Relaxed structures from a DFT study of these cases:
- the reaction Hf(tfac)3* + F* + Htfac(g) → Hf(tfac)4* + HF(g) (tfac = trifluoroacetylacetonate) at a top Hf atom (originally bonded to 6 F; already out on the surface, 6.3 Å from its lattice site) on fluorinated monoclinic HfO2(-111), with 18.3 F per nm²
- the reaction Hf(tfac)4* → Hf vacancy + Hf(tfac)4(g) (tfac = trifluoroacetylacetonate) at a top Hf atom (originally bonded to 6 F; already out on the surface, 6.3 Å from its lattice site) on fluorinated monoclinic HfO2(-111), with 18.3 F per nm²
- the reaction Hf* + 4 F* → Hf vacancy + HfF4(g) at a top Hf atom (originally bonded to 6 F; already out on the surface, 6.3 Å from its lattice site) on fluorinated monoclinic HfO2(-111), with 18.3 F per nm²
- the reaction Hf* + 4 F* + 4 Htfac(g) → Hf vacancy + Hf(tfac)4(g) + 4 HF(g) (tfac = trifluoroacetylacetonate) at a top Hf atom (originally bonded to 6 F; already out on the surface, 6.3 Å from its lattice site) on fluorinated monoclinic HfO2(-111), with 18.3 F per nm²
- a top Hf atom (originally bonded to 6 F; already out on the surface, 6.3 Å from its lattice site) carrying 3 tfac (the surface has 3 F fewer; tfac = trifluoroacetylacetonate) on fluorinated monoclinic HfO2(-111), with 18.3 F per nm²
- a top Hf atom (originally bonded to 6 F; already out on the surface, 6.3 Å from its lattice site) carrying 4 tfac (the surface has 4 F fewer; tfac = trifluoroacetylacetonate) on fluorinated monoclinic HfO2(-111), with 18.3 F per nm²

They can include metastable forms and reference structures, such as a clean host or a free molecule. Learned potentials proposed many of the starting structures, and made any amorphous part.

A slab (C20F56H16Hf36O56), relaxed in r2SCAN+rVV10 with the first 48 atoms held:
184
Lattice="11.8704 0 0 -4.9449 11.0328 0 0 0 30" pbc="T T F"
F 9.338 1.95 6.002
F 3.736 5.632 6
F -1.868 9.308 6
F 6.496 1.331 6.55
F 0.893 5.012 6.549
F 7.156 8.689 6.55
F 2.478 2.904 6.79
F 8.741 6.584 6.793
F 3.136 10.257 6.793
F -0.059 2.375 6.91
F 6.208 6.051 6.912
F 0.603 9.726 6.913
F 7.902 3.656 7.112
F 2.297 7.333 7.113
F -3.308 11.009 7.113
F 10.588 0.273 7.436
F 4.982 3.952 7.436
F -0.624 7.63 7.437
O 4.238 0.622 7.831
Hf 9.644 2.478 7.787
O -1.368 4.301 7.831
Hf 4.039 6.155 7.787
O 4.898 7.978 7.832
Hf -1.566 9.832 7.787
Hf 6.326 0.195 8.047
Hf 0.721 3.875 8.045
Hf 6.986 7.552 8.046
Hf 3.796 2.488 8.232
Hf -1.809 6.166 8.234
Hf 4.457 9.844 8.233
F 8.348 0.873 8.5
F 2.743 4.551 8.499
F -2.862 8.229 8.502
Hf 0.484 0.349 8.714
Hf 6.749 4.027 8.713
Hf 1.143 7.705 8.713
F 1.806 2.053 8.871
O 5.873 2.157 8.941
F 8.072 5.729 8.873
O 0.267 5.835 8.941
F 2.467 9.407 8.875
O 6.533 9.512 8.942
O -0.677 2.062 9.205
O 5.588 5.74 9.205
O -0.017 9.419 9.206
O 8.494 3.226 9.455
O 2.889 6.904 9.455
O -2.716 10.583 9.456
O 3.827 2.931 10.166
O -1.788 6.579 10.18
O 4.468 10.256 10.181
O 6.605 0.196 10.489
O 1.007 3.892 10.498
O 7.262 7.581 10.5
O 0.213 0.239 10.822
O 6.474 3.936 10.822
O 0.877 7.599 10.823
Hf 5.508 1.972 11.084
Hf -0.104 5.646 11.121
Hf 6.15 9.345 11.124
O 4.212 0.417 11.258
Hf -0.277 2.301 11.311
O -1.39 4.096 11.291
Hf 5.982 6.004 11.304
O 4.852 7.785 11.275
Hf 0.355 9.667 11.296
O 9.605 1.695 11.505
Hf 8.54 3.507 11.509
Hf 2.932 7.127 11.494
Hf -2.678 10.856 11.509
O 4.034 5.353 11.562
O -1.585 9.043 11.551
Hf 8.379 0.125 11.72
Hf 2.742 3.756 11.72
Hf -2.837 7.45 11.725
O 1.845 1.843 11.938
O 8.009 5.564 11.986
O 2.409 9.193 12.008
O 7.228 1.899 12.328
O 1.65 5.561 12.39
O -3.981 9.265 12.382
O 4.42 2.815 12.648
O -1.134 6.502 12.673
O 5.121 10.259 12.69
O -0.238 2.374 13.282
O 6.022 6.379 13.36
O 0.365 9.963 13.368
O 8.632 3.727 13.578
O 3.24 7.332 13.617
O -2.39 11.009 13.653
O -3.207 7.261 13.846
O 2.375 3.579 13.938
O 2.992 10.988 13.874
F 6.249 3.808 14.06
Hf 7.71 5.424 14.146
Hf 2.108 9.122 14.059
Hf 1.325 1.774 14.178
F 0.806 7.421 14.171
F -4.822 10.993 14.437
F 5.498 1.315 14.486
Hf 7.773 2.07 14.459
Hf -3.538 9.227 14.54
Hf 4.362 3.223 14.593
F 0.063 5.076 14.628
Hf 2.037 5.616 14.627
F 6.164 8.733 14.566
Hf -1.209 6.804 14.701
Hf 4.987 10.779 14.696
O 9.593 1.606 14.833
O 4.069 5.177 14.902
O -1.512 8.801 14.868
Hf 4.866 7.056 15.003
Hf -0.773 10.652 15.064
F 3.827 9.153 15.326
F 3.308 1.648 15.433
F 9.309 5.537 15.519
F 6.531 5.931 15.732
F 1.097 9.73 15.702
F 2.652 7.087 15.915
F 0.69 2.093 15.953
F 7.692 3.526 15.994
F -2.878 10.588 15.964
F 7.19 1.202 16.243
F 7.989 8.229 16.175
F 5.302 3.03 16.438
F -0.284 6.876 16.415
O 2 4.56 16.477
O 5.409 10.818 16.727
F 5.101 7.609 16.834
O -0.633 10.618 17.163
H -2.264 8.63 17.429
C 2.777 4.282 17.459
H 4.61 5.366 17.508
C 11.004 0.056 17.788
O 8.928 2.274 17.862
H 1.85 2.403 17.85
Hf 6.868 2.576 17.886
H 3.193 6.309 17.946
H -3.962 10.106 17.901
C 2.728 3.004 18.047
C 3.659 5.332 18.043
H 6.508 9.057 18.046
C -0.471 9.667 18.013
H 7.642 7.033 18.22
C 10.096 2.333 18.342
O 6.989 4.598 18.3
C -1.583 8.712 18.269
C 6.914 10.016 18.346
C 11.016 1.314 18.422
F -1.968 4.695 18.359
O 6.572 0.613 18.493
H -1.202 7.731 18.543
F 3.758 9.35 18.744
H 6.017 7.109 18.838
C 0.699 9.504 18.765
C 3.726 2.484 18.856
O 4.941 2.833 18.94
C 1.684 10.46 18.899
C -1.382 3.675 18.991
F -0.059 3.88 18.972
H -0.016 1.481 19.085
H 3.893 5.111 19.083
C 7.036 6.803 19.097
H -2.147 9.109 19.122
C 7.036 5.343 19.338
H 0.809 8.583 19.318
F 2.359 0.57 19.362
H 7.012 10.103 19.428
C 2.978 10.027 19.613
C 3.291 1.408 19.863
O 7.348 2.575 19.975
H 7.367 7.363 19.97
F 8.622 0.032 20.065
F 4.306 0.672 20.309
F 10.1 3.714 20.282
C 7.081 4.83 20.64
F 2.729 9.208 20.646
F 2.735 2.019 20.928
C 7.254 3.476 20.854
H 7.08 5.507 21.479
C 7.395 2.93 22.278
F 8.568 2.304 22.428
F 6.419 2.041 22.517
F 7.314 3.891 23.208

A slab (C20F56H16Hf36O56), relaxed in r2SCAN+rVV10 with the first 48 atoms held:
184
Lattice="11.8704 0 0 -4.9449 11.0328 0 0 0 30" pbc="T T F"
F 9.338 1.95 6.002
F 3.736 5.632 6
F -1.868 9.308 6
F 6.496 1.331 6.55
F 0.893 5.012 6.549
F 7.156 8.689 6.55
F 2.478 2.904 6.79
F 8.741 6.584 6.793
F 3.136 10.257 6.793
F -0.059 2.375 6.91
F 6.208 6.051 6.912
F 0.603 9.726 6.913
F 7.902 3.656 7.112
F 2.297 7.333 7.113
F -3.308 11.009 7.113
F 10.588 0.273 7.436
F 4.982 3.952 7.436
F -0.624 7.63 7.437
O 4.238 0.622 7.831
Hf 9.644 2.478 7.787
O -1.368 4.301 7.831
Hf 4.039 6.155 7.787
O 4.898 7.978 7.832
Hf -1.566 9.832 7.787
Hf 6.326 0.195 8.047
Hf 0.721 3.875 8.045
Hf 6.986 7.552 8.046
Hf 3.796 2.488 8.232
Hf -1.809 6.166 8.234
Hf 4.457 9.844 8.233
F 8.348 0.873 8.5
F 2.743 4.551 8.499
F -2.862 8.229 8.502
Hf 0.484 0.349 8.714
Hf 6.749 4.027 8.713
Hf 1.143 7.705 8.713
F 1.806 2.053 8.871
O 5.873 2.157 8.941
F 8.072 5.729 8.873
O 0.267 5.835 8.941
F 2.467 9.407 8.875
O 6.533 9.512 8.942
O -0.677 2.062 9.205
O 5.588 5.74 9.205
O -0.017 9.419 9.206
O 8.494 3.226 9.455
O 2.889 6.904 9.455
O -2.716 10.583 9.456
O 3.821 2.932 10.171
O -1.79 6.57 10.172
O 4.467 10.256 10.182
O 6.597 0.204 10.487
O 1.002 3.873 10.491
O 7.26 7.581 10.486
O 0.218 0.239 10.817
O 6.473 3.934 10.822
O 0.871 7.6 10.819
Hf 5.496 1.979 11.09
Hf -0.082 5.631 11.097
Hf 6.143 9.346 11.126
O 4.207 0.418 11.269
Hf -0.284 2.289 11.313
O -1.379 4.09 11.332
Hf 5.978 6 11.303
O 4.859 7.783 11.279
Hf 0.356 9.667 11.294
O 9.591 1.697 11.483
Hf 8.537 3.507 11.511
Hf 2.928 7.12 11.506
O -1.59 9.04 11.547
Hf -2.679 10.851 11.506
O 4.043 5.35 11.555
Hf 8.37 0.13 11.716
Hf 2.738 3.771 11.738
Hf -2.858 7.453 11.696
O 1.85 1.844 11.958
O 8.008 5.564 11.986
O 2.406 9.202 11.99
O 7.22 1.905 12.331
O 1.661 5.559 12.346
O -3.987 9.26 12.383
O -1.152 6.515 12.624
O 4.408 2.826 12.668
O 5.131 10.279 12.693
O -0.28 2.203 13.286
O 6.015 6.346 13.367
O 0.37 9.964 13.368
O 8.616 3.725 13.587
O 3.281 7.381 13.602
O -2.384 10.967 13.661
O -3.195 7.247 13.829
O 2.995 10.997 13.864
O 2.337 3.574 13.97
F 0.829 7.415 14.013
Hf 2.14 9.118 14.047
F 6.231 3.804 14.094
Hf 1.333 1.74 14.167
Hf 7.705 5.422 14.159
F 0.008 4.942 14.343
F 5.5 1.313 14.499
Hf 7.749 2.066 14.467
Hf -3.521 9.189 14.549
F -4.791 10.946 14.534
Hf 4.335 3.235 14.615
Hf -1.164 6.76 14.585
F 6.172 8.705 14.554
Hf 5.003 10.799 14.695
Hf 1.912 5.592 14.79
O 9.562 1.611 14.885
O 3.997 5.182 14.937
O -1.466 8.728 14.903
Hf 4.843 7.045 14.991
Hf -0.753 10.621 15.048
F 3.841 9.191 15.334
F 3.317 1.624 15.433
F 9.365 5.564 15.514
F 6.524 5.925 15.739
F 1.109 9.663 15.696
F 0.721 2.098 15.947
F 2.662 7.132 15.908
F 7.695 3.545 16.005
F -2.805 10.531 15.979
F 0.171 6.514 16.112
F 7.983 8.214 16.188
F 7.173 1.216 16.266
F 5.289 3.042 16.466
O 1.979 4.537 16.563
O 5.411 10.808 16.75
F 5.075 7.603 16.828
O -0.566 10.578 17.151
H -2.255 8.667 17.422
C 2.782 4.249 17.53
H 4.6 5.36 17.529
C 11.031 0.078 17.782
O 8.938 2.288 17.856
H 1.887 2.352 17.899
Hf 6.886 2.607 17.892
H -0.922 7.581 17.892
H -3.904 10.183 17.928
H 3.174 6.285 17.977
H 6.595 9.089 18.043
C -0.425 9.644 18.011
C 2.749 2.975 18.106
C 3.66 5.318 18.082
C -1.42 8.532 18.098
C 10.109 2.354 18.33
O 6.972 4.627 18.308
H 7.689 7.071 18.272
C 11.044 1.349 18.394
C 6.966 10.06 18.351
O 6.499 0.68 18.528
F -2.043 4.71 18.453
H 6.02 7.111 18.74
C 3.756 2.487 18.934
F -0.063 3.949 18.875
C 0.645 9.587 18.916
H 0.022 1.533 19.043
O 4.955 2.869 19.006
C -1.371 3.688 18.996
H 3.914 5.119 19.122
C 7.016 6.832 19.098
H -1.788 8.475 19.126
C 1.579 10.585 19.082
C 7.042 5.374 19.344
F 2.626 0.407 19.369
H 7.043 10.148 19.434
H 0.728 8.704 19.532
F 3.833 10.963 19.723
C 3.332 1.403 19.946
O 7.416 2.608 19.983
H 7.262 7.407 19.988
C 2.708 10.345 20.096
F 2.988 9.038 20.234
F 10.221 3.669 20.315
F 4.368 0.867 20.58
C 7.15 4.865 20.643
F 2.528 1.96 20.873
C 7.354 3.515 20.858
F 2.353 10.812 21.301
H 7.178 5.547 21.478
C 7.548 2.993 22.286
F 8.631 2.215 22.366
F 6.481 2.262 22.642
F 7.682 3.984 23.179

A slab (C20F56H16Hf36O56), relaxed in r2SCAN+rVV10 with the first 48 atoms held:
184
Lattice="11.8704 0 0 -4.9449 11.0328 0 0 0 30" pbc="T T F"
F 9.338 1.95 6.002
F 3.736 5.632 6
F -1.868 9.308 6
F 6.496 1.331 6.55
F 0.893 5.012 6.549
F 7.156 8.689 6.55
F 2.478 2.904 6.79
F 8.741 6.584 6.793
F 3.136 10.257 6.793
F -0.059 2.375 6.91
F 6.208 6.051 6.912
F 0.603 9.726 6.913
F 7.902 3.656 7.112
F 2.297 7.333 7.113
F -3.308 11.009 7.113
F 10.588 0.273 7.436
F 4.982 3.952 7.436
F -0.624 7.63 7.437
O 4.238 0.622 7.831
Hf 9.644 2.478 7.787
O -1.368 4.301 7.831
Hf 4.039 6.155 7.787
O 4.898 7.978 7.832
Hf -1.566 9.832 7.787
Hf 6.326 0.195 8.047
Hf 0.721 3.875 8.045
Hf 6.986 7.552 8.046
Hf 3.796 2.488 8.232
Hf -1.809 6.166 8.234
Hf 4.457 9.844 8.233
F 8.348 0.873 8.5
F 2.743 4.551 8.499
F -2.862 8.229 8.502
Hf 0.484 0.349 8.714
Hf 6.749 4.027 8.713
Hf 1.143 7.705 8.713
F 1.806 2.053 8.871
O 5.873 2.157 8.941
F 8.072 5.729 8.873
O 0.267 5.835 8.941
F 2.467 9.407 8.875
O 6.533 9.512 8.942
O -0.677 2.062 9.205
O 5.588 5.74 9.205
O -0.017 9.419 9.206
O 8.494 3.226 9.455
O 2.889 6.904 9.455
O -2.716 10.583 9.456
O 3.833 2.93 10.167
O -1.785 6.577 10.181
O 4.468 10.257 10.184
O 6.605 0.201 10.496
O 1.012 3.898 10.504
O 7.266 7.584 10.505
O 0.208 0.234 10.822
O 6.472 3.935 10.826
O 0.879 7.6 10.821
Hf 5.504 1.977 11.107
Hf -0.108 5.644 11.115
Hf 6.151 9.347 11.129
O 4.206 0.417 11.252
Hf -0.274 2.301 11.308
O -1.389 4.093 11.283
Hf 5.985 6.005 11.309
O 4.849 7.789 11.263
Hf 0.352 9.672 11.292
O 9.609 1.689 11.501
Hf 8.541 3.499 11.51
Hf 2.939 7.142 11.483
Hf -2.68 10.855 11.51
O 4.032 5.363 11.563
O -1.587 9.04 11.551
Hf 8.38 0.125 11.726
Hf 2.76 3.741 11.716
Hf -2.834 7.446 11.726
O 1.836 1.837 11.922
O 8.018 5.556 11.976
O 2.406 9.198 12
O 7.233 1.894 12.336
O 1.653 5.575 12.391
O -3.987 9.264 12.392
O 4.411 2.805 12.674
O -1.111 6.486 12.683
O 5.116 10.238 12.711
O -0.243 2.378 13.278
O 6.062 6.438 13.344
O 0.361 9.981 13.358
O 8.639 3.725 13.575
O 3.216 7.359 13.635
O -2.415 11.022 13.656
O -3.19 7.259 13.832
O 2.343 3.566 13.895
O 2.987 10.981 13.887
Hf 2.087 9.142 14.05
F 6.26 3.8 14.066
Hf 7.715 5.424 14.132
Hf 1.314 1.769 14.175
F 0.806 7.425 14.223
F 5.49 1.308 14.504
Hf 7.771 2.079 14.472
Hf 2.096 5.601 14.502
Hf -3.536 9.23 14.532
F -4.839 10.994 14.485
Hf 4.332 3.243 14.658
O 4.121 5.211 14.672
Hf -1.217 6.835 14.712
F 6.156 8.744 14.653
Hf 4.963 10.76 14.719
O 9.599 1.591 14.805
F 0.135 5.129 14.814
O -1.515 8.829 14.802
Hf 4.872 7.049 15.016
Hf -0.776 10.667 15.081
F 3.793 9.11 15.364
F 3.301 1.618 15.458
F 9.326 5.517 15.491
F 6.535 5.914 15.718
F 1.076 9.711 15.706
F 0.696 2.131 15.955
F 7.796 3.466 16.042
F 2.627 6.86 15.981
F -2.866 10.563 15.976
F 8.06 8.16 16.145
F 7.207 1.159 16.245
F 5.431 3.106 16.337
O 2.678 4.129 16.356
F -0.471 7.06 16.492
O 5.324 10.872 16.772
F 5.012 7.458 16.887
H 0.022 4.224 17.16
O -0.602 10.638 17.182
H 0.93 5.72 17.338
C 2.091 3.94 17.471
H -2.328 8.725 17.476
C 0.835 4.705 17.714
H 6.648 8.989 17.742
Hf 6.826 2.484 17.892
H -3.968 10.222 17.879
C 5.961 10.989 17.863
O 8.898 2.283 18.094
C -0.528 9.735 18.093
C 6.914 9.918 18.233
O 6.877 4.509 18.315
H 7.596 6.905 18.261
C -1.688 8.834 18.342
O 6.761 0.486 18.497
O 4.812 2.5 18.548
C 2.463 3.051 18.514
H -1.35 7.856 18.679
C 10.819 1.045 18.756
C 9.907 2.071 18.826
H 0.575 4.739 18.767
H 5.957 7.113 18.825
C 3.619 2.429 18.942
C 0.584 9.556 18.929
F 3.813 9.408 19.009
C 1.674 10.395 19.031
C 6.938 6.722 19.111
H 1.64 2.893 19.198
H -2.271 9.284 19.152
C 6.81 5.264 19.343
H 6.969 9.797 19.315
H -0.316 1.023 19.549
H 0.574 8.681 19.562
F 9.616 4.259 19.71
F 2.51 0.554 19.933
C 2.884 9.912 19.85
O 6.992 2.502 20.034
C 10.121 3.055 19.998
H 7.283 7.242 20.003
C 3.39 1.551 20.2
F -0.444 3.224 20.289
F 3.449 10.915 20.524
F 4.521 0.988 20.62
C 6.634 4.76 20.638
F 2.572 8.948 20.725
C 6.764 3.407 20.884
F 9.538 2.613 21.122
F 2.876 2.257 21.217
H 6.526 5.444 21.467
C 6.653 2.926 22.338
F 7.061 1.67 22.48
F 5.369 2.999 22.74
F 7.375 3.701 23.165

A slab (C20F56H16Hf36O56), relaxed in r2SCAN+rVV10 with the first 48 atoms held:
184
Lattice="11.8704 0 0 -4.9449 11.0328 0 0 0 30" pbc="T T F"
F 9.338 1.95 6.002
F 3.736 5.632 6
F -1.868 9.308 6
F 6.496 1.331 6.55
F 0.893 5.012 6.549
F 7.156 8.689 6.55
F 2.478 2.904 6.79
F 8.741 6.584 6.793
F 3.136 10.257 6.793
F -0.059 2.375 6.91
F 6.208 6.051 6.912
F 0.603 9.726 6.913
F 7.902 3.656 7.112
F 2.297 7.333 7.113
F -3.308 11.009 7.113
F 10.588 0.273 7.436
F 4.982 3.952 7.436
F -0.624 7.63 7.437
O 4.238 0.622 7.831
Hf 9.644 2.478 7.787
O -1.368 4.301 7.831
Hf 4.039 6.155 7.787
O 4.898 7.978 7.832
Hf -1.566 9.832 7.787
Hf 6.326 0.195 8.047
Hf 0.721 3.875 8.045
Hf 6.986 7.552 8.046
Hf 3.796 2.488 8.232
Hf -1.809 6.166 8.234
Hf 4.457 9.844 8.233
F 8.348 0.873 8.5
F 2.743 4.551 8.499
F -2.862 8.229 8.502
Hf 0.484 0.349 8.714
Hf 6.749 4.027 8.713
Hf 1.143 7.705 8.713
F 1.806 2.053 8.871
O 5.873 2.157 8.941
F 8.072 5.729 8.873
O 0.267 5.835 8.941
F 2.467 9.407 8.875
O 6.533 9.512 8.942
O -0.677 2.062 9.205
O 5.588 5.74 9.205
O -0.017 9.419 9.206
O 8.494 3.226 9.455
O 2.889 6.904 9.455
O -2.716 10.583 9.456
O 3.83 2.931 10.169
O -1.787 6.58 10.186
O 4.473 10.257 10.181
O 6.602 0.203 10.49
O 1.012 3.9 10.509
O 7.272 7.583 10.51
O 0.212 0.235 10.824
O 6.473 3.937 10.826
O 0.876 7.597 10.822
Hf 5.498 1.979 11.109
Hf -0.114 5.646 11.121
Hf 6.159 9.344 11.129
O 4.204 0.419 11.254
Hf -0.271 2.302 11.315
O -1.39 4.091 11.278
Hf 5.986 6.006 11.308
O 4.852 7.79 11.256
Hf 0.353 9.673 11.286
O 9.611 1.689 11.509
Hf 8.543 3.501 11.505
Hf 2.941 7.143 11.476
Hf -2.682 10.856 11.516
O 4.03 5.364 11.561
O -1.586 9.039 11.554
Hf 8.382 0.12 11.714
Hf 2.762 3.739 11.725
Hf -2.83 7.446 11.742
O 1.837 1.841 11.934
O 8.023 5.557 11.98
O 2.406 9.198 11.988
O 7.234 1.894 12.324
O 1.649 5.573 12.397
O -3.984 9.261 12.399
O 4.411 2.816 12.68
O -1.114 6.473 12.704
O 5.124 10.239 12.704
O -0.242 2.395 13.286
O 6.062 6.429 13.341
O 0.365 9.979 13.35
O 8.642 3.717 13.571
O 3.217 7.357 13.611
O -2.417 11.017 13.655
O 2.348 3.579 13.924
O -3.192 7.26 13.861
O 2.994 10.973 13.865
Hf 2.085 9.136 14.042
F 6.26 3.795 14.083
Hf 7.716 5.421 14.128
Hf 1.307 1.782 14.201
F 0.799 7.422 14.237
Hf 7.778 2.064 14.438
F 5.48 1.313 14.471
Hf 2.105 5.609 14.484
F -4.837 11.004 14.5
F 6.163 8.735 14.633
Hf -3.531 9.236 14.553
Hf 4.341 3.246 14.68
O 4.13 5.217 14.676
Hf -1.218 6.83 14.748
Hf 4.968 10.748 14.714
O 9.597 1.575 14.839
O -1.513 8.827 14.823
F 0.168 5.15 14.908
Hf 4.874 7.055 15.01
Hf -0.775 10.678 15.058
F 3.794 9.099 15.34
F 3.29 1.625 15.429
F 9.32 5.492 15.488
F 6.548 5.927 15.718
F 1.062 9.667 15.698
F 2.663 6.905 15.931
F 0.722 2.201 15.971
F 7.741 3.426 16.029
F -2.855 10.587 15.976
F 7.183 1.081 16.161
F 8.037 8.22 16.193
F 5.386 3.038 16.395
O 2.769 4.148 16.436
F -0.55 7.049 16.56
O 5.357 10.695 16.754
F 4.991 7.425 16.893
O -0.528 10.788 17.132
H 0.912 5.696 17.374
H -2.063 8.536 17.637
C 2.515 4.274 17.67
O 8.995 2.189 17.824
Hf 6.913 2.328 17.838
H 7.064 9.063 17.844
C 5.912 10.855 17.889
F -1.095 4.351 18.016
C 1.688 5.446 18.093
H 2.361 6.308 18.145
H -2.766 10.03 18.218
C -0.661 10.038 18.165
O 6.991 0.281 18.391
C 10.115 2.148 18.406
O 6.775 4.324 18.401
C -1.951 9.33 18.377
C 10.956 1.067 18.544
C 6.469 9.648 18.545
O 4.981 2.166 18.643
H 7.14 6.824 18.656
C 2.893 3.421 18.761
H 5.609 9.022 18.799
H 5.437 6.62 18.915
C -1.335 3.491 19.013
C 3.875 2.53 19.14
H 1.243 5.304 19.073
C 0.357 9.814 19.103
C 1.625 10.364 19.088
H -0.125 1.154 19.278
F 3.22 8.637 19.293
C 6.413 6.429 19.368
H -2.005 8.898 19.374
C 6.612 4.965 19.494
H 7.023 9.884 19.45
H 2.202 3.576 19.578
F -0.231 3.407 19.774
F 9.569 4.027 19.776
O 7.367 2.245 19.942
H 0.15 9.08 19.867
C 2.693 9.687 19.969
F 2.794 0.717 20.225
H 6.483 6.941 20.325
F 3.697 10.514 20.26
C 3.564 1.803 20.477
C 6.648 4.349 20.753
C 7.094 3.045 20.877
F 4.678 1.37 21.071
F 2.192 9.213 21.116
F 2.899 2.554 21.366
H 6.482 4.94 21.64
C 7.435 2.496 22.268
F 7.148 1.197 22.366
F 8.755 2.642 22.489
F 6.783 3.145 23.243

A slab (C20F56H16Hf36O56), relaxed in r2SCAN+rVV10 with the first 48 atoms held:
184
Lattice="11.8704 0 0 -4.9449 11.0328 0 0 0 30" pbc="T T F"
F 9.338 1.95 6.002
F 3.736 5.632 6
F -1.868 9.308 6
F 6.496 1.331 6.55
F 0.893 5.012 6.549
F 7.156 8.689 6.55
F 2.478 2.904 6.79
F 8.741 6.584 6.793
F 3.136 10.257 6.793
F -0.059 2.375 6.91
F 6.208 6.051 6.912
F 0.603 9.726 6.913
F 7.902 3.656 7.112
F 2.297 7.333 7.113
F -3.308 11.009 7.113
F 10.588 0.273 7.436
F 4.982 3.952 7.436
F -0.624 7.63 7.437
O 4.238 0.622 7.831
Hf 9.644 2.478 7.787
O -1.368 4.301 7.831
Hf 4.039 6.155 7.787
O 4.898 7.978 7.832
Hf -1.566 9.832 7.787
Hf 6.326 0.195 8.047
Hf 0.721 3.875 8.045
Hf 6.986 7.552 8.046
Hf 3.796 2.488 8.232
Hf -1.809 6.166 8.234
Hf 4.457 9.844 8.233
F 8.348 0.873 8.5
F 2.743 4.551 8.499
F -2.862 8.229 8.502
Hf 0.484 0.349 8.714
Hf 6.749 4.027 8.713
Hf 1.143 7.705 8.713
F 1.806 2.053 8.871
O 5.873 2.157 8.941
F 8.072 5.729 8.873
O 0.267 5.835 8.941
F 2.467 9.407 8.875
O 6.533 9.512 8.942
O -0.677 2.062 9.205
O 5.588 5.74 9.205
O -0.017 9.419 9.206
O 8.494 3.226 9.455
O 2.889 6.904 9.455
O -2.716 10.583 9.456
O 3.803 2.914 10.18
O -1.787 6.6 10.168
O 4.48 10.3 10.175
O 6.614 0.179 10.506
O 1.008 3.874 10.502
O 7.268 7.571 10.488
O 0.21 0.264 10.799
O 6.483 3.947 10.816
O 0.88 7.621 10.825
Hf 5.488 1.989 11.108
Hf -0.103 5.654 11.119
Hf 6.146 9.326 11.087
O 4.212 0.417 11.241
Hf -0.27 2.308 11.248
O -1.39 4.083 11.244
O 4.851 7.774 11.185
Hf 5.97 6.005 11.287
Hf 0.385 9.671 11.33
Hf 8.547 3.499 11.51
Hf 2.926 7.149 11.504
Hf -2.664 10.881 11.481
O 9.673 1.677 11.637
O 4.041 5.36 11.577
O -1.567 9.059 11.588
Hf 8.365 0.093 11.743
Hf -2.829 7.467 11.72
Hf 2.775 3.773 11.788
O 1.748 1.85 12.028
O 8.011 5.558 11.99
O 2.446 9.202 12.051
O 7.245 1.9 12.277
O 1.64 5.588 12.33
O -3.96 9.3 12.297
O -1.205 6.49 12.641
O 4.471 2.815 12.681
O 5.084 10.086 12.674
F -0.151 2.76 13.294
O 6.016 6.448 13.343
O 0.493 10.038 13.382
O 8.717 3.7 13.582
O 3.294 7.335 13.594
O -2.287 11.001 13.604
O 2.415 3.675 13.921
O -3.241 7.388 13.886
O 8.068 0.031 13.953
F 0.732 7.517 13.994
O 0.151 0.16 14.096
Hf 7.687 5.415 14.079
Hf 1.434 1.742 14.228
Hf 2.182 9.099 14.166
Hf 7.699 2.15 14.424
O 6.423 3.835 14.44
Hf -3.489 9.454 14.369
F 0.006 5.188 14.543
Hf 2.002 5.686 14.613
Hf 5.207 10.795 14.597
F 5.678 1.355 14.657
F 9.778 1.716 14.666
Hf 4.486 3.376 14.725
Hf -1.252 6.898 14.679
F 6.416 8.843 14.914
O -1.543 8.902 14.92
O 4.061 5.317 14.98
Hf 4.927 7.088 15.019
Hf -0.653 10.713 15.059
F 3.296 1.652 15.225
F 4.074 9.107 15.22
F 9.29 5.52 15.436
F 6.746 6.261 15.725
F 2.354 7.443 15.753
F 1.182 9.831 15.756
F 0.681 2.322 15.862
F -3.128 10.627 15.953
F 7.767 2.185 16.318
F 1.871 4.897 16.348
F -0.404 6.954 16.405
F 4.834 3.049 16.578
F 5.235 10.979 16.584
H 8.247 7.784 16.708
H -0.67 4.227 16.792
F -0.663 10.971 16.934
O 4.737 7.134 17.022
C -3.297 8.029 17.724
H -2.549 8.827 17.678
C -0.741 4.229 17.881
O 6.628 9.353 17.913
H 3.945 4.521 18.001
H 5.638 4.984 18.034
O 10.66 1.941 18.084
H -1.781 4.438 18.142
C 4.266 6.609 18.103
H 6.5 2.683 18.182
H -2.84 7.145 18.164
O 3.823 9.482 18.2
H -0.081 5.002 18.263
C -0.387 2.866 18.358
C 4.659 5.221 18.445
C 7.399 8.543 18.5
C 3.14 8.654 18.848
Hf 5.369 10.995 18.778
O 8.4 0.875 18.864
H 5.845 1.266 18.943
C 3.372 7.286 18.92
F 1.149 9.911 18.879
C 0.818 2.626 19.045
C 6.444 2.157 19.136
O 0.515 0.278 19.22
H 1.492 3.446 19.233
C 1.185 1.345 19.391
H 4.647 5.071 19.524
F 3.163 0.053 19.569
C 7.817 1.769 19.55
H 2.867 6.716 19.686
C 1.964 9.213 19.677
C 7.225 8.105 19.829
H 5.955 2.783 19.878
F 3.342 2.168 20.012
C 2.524 1.103 20.091
H 7.878 7.344 20.226
F 1.239 8.244 20.255
O 5.419 9.552 20.344
O 10.367 1.03 20.631
C 6.207 8.598 20.618
C 8.415 2.371 20.675
F 2.4 10.025 20.653
C 9.635 1.929 21.14
H 7.874 3.12 21.231
F 2.311 0.851 21.392
F 4.693 7.377 21.939
C 5.911 7.954 21.975
F -0.459 3.112 22.135
F 6.798 7.003 22.298
C 10.235 2.526 22.417
F 5.904 8.867 22.945
F 9.443 3.453 22.973
F 10.459 1.571 23.323
